Simulation summary

We ran HSE06+D3(BJ) on TaW4S8Se2 [Cm] and found that its computed band gap is 0.00 eV. When rhombohedral Co-Pt compound CoPt4 [R-3m, rhombohedral] is calculated with r2SCAN, the bulk modulus is 252 GPa. We ran HSE06 on Ag2TeI4 [I4/m] and found that its computed band gap is 2.48 eV. When cubic Rb2PdI6(111) surface (slab thickness = 6.4 Å) is calculated with HSEsol, the electron affinity is 5.05 eV.